DFT results

When PbTaS2 (P63/mmc) is calculated with G0W0 from r²SCAN, the G0W0 band narrowing at the Fermi level (r2SCAN starting point) is 0.00 %, the occupied quasiparticle bandwidth from one-shot GW on r2SCAN is 11.10 eV and the quasiparticle renormalization factor Z at EF from G₀W₀ on top of r²SCAN is 0.696.